shorted ferroelectric capacitor with P4mm PbTiO3(001) meeting the terminal Ir plane of IrAl(001) at both interfaces, 17 cation planes with PbO outermost, IrAl (structure type CsCl) strained to the film's in-plane cell, sharp-interface monodomain model / r2SCAN+rVV10 (remark: not checked against measurements; the electrode is strained by up to 8.3%; sensitive to the k-mesh) / electric displacement field at the center of the film: 92.2 μC/cm²
a shorted capacitor of wurtzite GaN (0001) between Al(111) electrodes, 8 cation planes thick, fcc Al strained to fit the film, single domain / r2SCAN+rVV10 (remark: not checked against measurements; an electrode reconstructed; an interface reacted; sensitive to the k-mesh) / electric displacement field at the center of the film: 134.7 μC/cm²
polar tetragonal (P4mm) BaTiO3(001) slab between the (001) faces of two short-circuited gold electrodes, 16-cation-layer film, bottom/top termination TiO2/BaO, fcc-Au strained to the film lattice, abrupt monodomain model, upward polarization obtained by spontaneous switching of the downward state / r2SCAN+rVV10 (remark: not checked against measurements; sensitive to the k-mesh; a band edge is near the Fermi level in r2SCAN+rVV10, so carriers may spill into the film) / electric displacement field at the center of the film: 35.5 μC/cm²
(001)-oriented SrRuO3/P4mm-BaTiO3/SrRuO3 heterostructure with SrO-terminated electrodes under short-circuit boundary conditions, tFE = 17 cation layers, TiO2-terminated, film strain εxx = εyy = -3%, cubic perovskite SrRuO3 strained to the FE lattice, sharp interfaces, single domain / r2SCAN+rVV10 (remark: not checked against measurements; sensitive to spin; carriers spilled into the film in r2SCAN+rVV10, so barriers and fields reflect a pinned band edge, not the interface) / electric displacement field at the center of the film: 40.5 μC/cm²
a shorted capacitor of tetragonal (P4mm) KNbO3 (001) between Al(001) electrodes, 16 cation planes thick, ending in NbO2 below and KO above, fcc Al strained to fit the film, abrupt single-domain model, polarized toward the top interface / r2SCAN+rVV10 (remark: not checked against measurements; an electrode reconstructed; sensitive to the k-mesh; carriers spilled into the film in r2SCAN+rVV10, so barriers and fields reflect a pinned band edge, not the interface) / electric displacement field at the center of the film: 30.0 μC/cm²
shorted capacitor of polar (Pca21) Hf0.5Zr0.5O2 (001) on W(110) and under Mo(110), 8 cation planes thick, ordered alloy, bcc W and bcc Mo strained to fit the film, abrupt single-domain model, polarization counted from cubic fluorite, polarized away from the top interface / r2SCAN+rVV10 (remark: not checked against measurements; sensitive to the k-mesh) / electric displacement field at the center of the film: 58.4 μC/cm²
wurtzite AlN (0001) film sandwiched between short-circuited SrO-terminated SrVO3(001) electrodes, 8 cation planes thick, cubic perovskite SrVO3 strained to fit the film, single domain / r2SCAN+rVV10 (remark: not checked against measurements; an electrode reconstructed; an interface reacted; sensitive to spin; a band edge is near the Fermi level in r2SCAN+rVV10, so carriers may spill into the film) / electric displacement field at the center of the film: 108.6 μC/cm²
polar tetragonal (P4mm) KNbO3(001) slab between the (001) faces of two short-circuited iridium electrodes, 17 cation planes thick, ending in NbO2, fcc Ir strained to fit the film, abrupt single-domain model / r2SCAN+rVV10 (remark: not checked against measurements; sensitive to the k-mesh; carriers spilled into the film in r2SCAN+rVV10, so barriers and fields reflect a pinned band edge, not the interface) / electric displacement field at the center of the film: 24.6 μC/cm²
shorted ferroelectric capacitor with P4mm BaTiO3(001) meeting the terminal Co plane of CoAl(001) at both interfaces, 16 cation planes thick, ending in TiO2 below and BaO above, CsCl-type CoAl strained to fit the film, abrupt single-domain model, polarized away from the top interface / r2SCAN+rVV10 (remark: not checked against measurements; sensitive to spin; carriers spilled into the film in r2SCAN+rVV10, so barriers and fields reflect a pinned band edge, not the interface) / electric displacement field at the center of the film: 26.8 μC/cm²
(001)-oriented SrRuO3/P4mm-PbZr0.5Ti0.5O3/SrRuO3 heterostructure with RuO2-terminated electrodes under short-circuit boundary conditions, 17 cation planes thick, ending in PbO, ordered alloy, cubic perovskite SrRuO3 strained to fit the film, abrupt single-domain model / r2SCAN+rVV10 (remark: not checked against measurements; sensitive to spin) / electric displacement field at the center of the film: 74.4 μC/cm²
(001)-oriented SrIrO3/P4mm-PbZr0.5Ti0.5O3/SrIrO3 heterostructure with SrO-terminated electrodes under short-circuit boundary conditions, 17 cation planes thick, ending in (Zr,Ti)O2, ordered alloy, cubic perovskite SrIrO3 strained to fit the film, abrupt single-domain model / r2SCAN+rVV10 (remark: not checked against measurements; sensitive to spin; a band edge is near the Fermi level in r2SCAN+rVV10, so carriers may spill into the film) / electric displacement field at the center of the film: 63.2 μC/cm²
short-circuited TiN(111)/GaN(0001)/TiN(111) capacitor with a wurtzite film and N-terminated electrodes, 8 cation layers thick, rock-salt TiN strained to match the film, abrupt interfaces, single domain / r2SCAN+rVV10 (remark: not checked against measurements; the electrode is strained by up to 6.6%; an electrode reconstructed; sensitive to the k-mesh) / electric displacement field at the center of the film: 133.2 μC/cm²